DFT results

The (11-1) surface of monoclinic V(AsO3)(O2) (Cc) was studied in DFT-r2SCAN, where its surface energy γ equals 0.25 J/m^2.